formula  space group  functional  E_f [eV/atom]
ThAg2Hg intermetallic  Fm-3m  GGA-PBEsol  -0.18
Ti4MoSb (titanium molybdenum antimonide)  P-3m1  r²SCAN  -0.20
Na3YB2O6  P21/c  r²SCAN  -2.69
ZnCu2B2Se5  C2  HSE  -0.33